With r2SCAN + T-matrix and Boltzmann transport, we obtain for Ag_Si in diamond cubic Si in Fd-3m, #227 (1E20 defects/cc, defect charge +1, free-carrier scattering off) (remark: this method missed its lab check on dopants that give free carriers; may not be converged in the phonon mesh; rough, as its electronic state depends on the k-points; sensitive to a small gap between the defect's levels) a lattice thermal conductivity at 300 K with defect scattering from the mass difference only of 81.0 W/mK and a κL (300 K, defect IFC perturbation only) of 48.0 W/mK.